Co3Pt3Cu (Cm) by PBEsol+DMFT => largest lasting moment of a d shell in the paramagnet 1.517 μB, largest instantaneous moment of a d shell 1.864 μB, mass enhancement of the quasiparticles 3.662
orthorhombic CoAgPtNiAl4 (Pmmm) by PBEsol+DMFT => largest lasting moment of a d shell in the paramagnet 0.323 μB, largest instantaneous moment of a d shell 1.318 μB, mass enhancement of the quasiparticles 1.341
Co3Ni (R-3m), -3% biaxial strain in the (0001) plane by PBEsol+DMFT => largest lasting moment of a d shell in the paramagnet 0.636 μB, largest instantaneous moment of a d shell 1.572 μB, mass enhancement of the quasiparticles 1.931
rhombohedral Fe4PdAl2 (R-3m), at p = 2 GPa by PBEsol+DMFT => largest lasting moment of a d shell in the paramagnet 1.959 μB, largest instantaneous moment of a d shell 2.412 μB
Ba2Ti13O22 (Cmce) by PBEsol+DMFT => largest lasting moment of a d shell in the paramagnet 0.319 μB, largest instantaneous moment of a d shell 1.379 μB, mass enhancement of the quasiparticles 1.468
orthorhombic VMnIrNi (Pmmm) by PBEsol+DMFT => largest lasting moment of a d shell in the paramagnet 1.446 μB, largest instantaneous moment of a d shell 2.443 μB, mass enhancement of the quasiparticles 2.530
orthorhombic MnFe14Al (Cmmm), uniaxial [001] strain of +0.5% by PBEsol+DMFT => largest lasting moment of a d shell in the paramagnet 2.421 μB, largest instantaneous moment of a d shell 2.914 μB
tetragonal HfFeNi6 (P4/mmm), uniaxial [001] strain of +2% by PBEsol+DMFT => largest lasting moment of a d shell in the paramagnet 2.672 μB, largest instantaneous moment of a d shell 2.850 μB
trigonal Rb2PdNiH6 (P-3m1) by PBEsol+DMFT => largest lasting moment of a d shell in the paramagnet 0.043 μB, largest instantaneous moment of a d shell 0.973 μB
cubic CaNbS3 (Pm-3m) by PBEsol+DMFT => largest lasting moment of a d shell in the paramagnet 0.097 μB, largest instantaneous moment of a d shell 1.700 μB, mass enhancement of the quasiparticles 1.113
cubic MnZnGa4O8 (F-43m), ε_biax = +1% in the (111) plane by PBEsol+DMFT => largest lasting moment of a d shell in the paramagnet 4.837 μB, largest instantaneous moment of a d shell 4.853 μB
monoclinic Cu4Ni2SiGeO10 (Cm), uniaxial [001] strain of +1.5% by PBEsol+DMFT => largest lasting moment of a d shell in the paramagnet 1.886 μB, largest instantaneous moment of a d shell 1.916 μB
orthorhombic Mn2FeCo (Imm2) by PBEsol+DMFT => largest lasting moment of a d shell in the paramagnet 2.121 μB, largest instantaneous moment of a d shell 2.759 μB
orthorhombic ZnNiO2 (Pmmm) by PBEsol+DMFT => largest lasting moment of a d shell in the paramagnet 1.888 μB, largest instantaneous moment of a d shell 1.916 μB
tetragonal Hf4Fe3Ir (P4/mmm) by PBEsol+DMFT => largest lasting moment of a d shell in the paramagnet 0.428 μB, largest instantaneous moment of a d shell 1.690 μB, mass enhancement of the quasiparticles 1.503
orthorhombic BaNi2Si (Pmmn) by PBEsol+DMFT => largest lasting moment of a d shell in the paramagnet 0.028 μB, largest instantaneous moment of a d shell 0.944 μB, mass enhancement of the quasiparticles 1.178